Computed values

PBEsol predicts that a (100) slab of tetragonal MgAgCu2 intermetallic in I-4m2 (9.6 Å slab) has a WF of 4.0 eV.
AM05 gives neutral interstitial fluorine (F_i) in tetragonal Ba4P2S in I4_1/amd (simulation box of 28 atoms) a total magnetization of the cell of 0.992 μB.
PET-OMat-S (machine-learned potential) predicts that K substituting for Bi (site 2 of 2) in rhombohedral BaBiO3 in R-3 (1 in 8) has a substitution energy of 1.4 eV.
LDA gives orthorhombic CuAg5ZnO8 (copper silver zinc oxide) in Immm (remark: doubtful: it includes the strain energy of another functional's geometry) a formation energy of -0.6 eV atom⁻¹.
HSE06 predicts that the monoclinic Ga3Al2N2P3 (010) surface in Cm (7.1 Å slab) has a calculated lowest direct bandgap of 2.537 eV.
r2SCAN predicts that a neutral Al-on-Zn antisite in WZnAl2 in I-4m2 (36-atom cell) has an average nearest-neighbor outward relaxation at the defect site of 0.010 Å and a maximum atomic displacement in the host lattice of 0.043 Å.
r2SCAN gives a (100) slab of tetragonal Mg2AgAlSe4 (magnesium silver aluminum selenide) in I-42m (8.9 Å slab) an E_vac − E_CBM of 4.5 eV.
r²SCAN+SOC gives MoSi2-type Ti2Pd in I4/mmm (remark: doubtful: it includes the strain energy of another functional's geometry) a formation energy of -0.5 eV atom⁻¹.
LDA gives a bismuth-for-platinum substitution (Bi_Pt) (site 4 of 4) in a sheet of Pt4S3Se5 (25% Bi substitution) (remark: doubtful) a WF of 5.3 eV.
MACE-MPA-0 (machine-learned potential) gives tetragonal Tl3GaS4 (thallium gallium sulfide) in I422 a maximum zone-centre vibrational frequency of the computational cell of 293.0 cm^-1.
MACE-MPA-0 (machine-learned potential) gives monoclinic La4Pd2Ag5 intermetallic in P2/m (remark: without LO-TO splitting) a maximum zone-center phonon frequency (no LO-TO splitting) of 141 cm^-1.
HSE06 gives an oxygen-for-nitrogen substitution (O_N) (next to 4 Ga) in rhombohedral InGa3N2As2 in R3m (25% O substitution) a calculated energy separation between the highest filled and lowest empty states of 0.000 eV.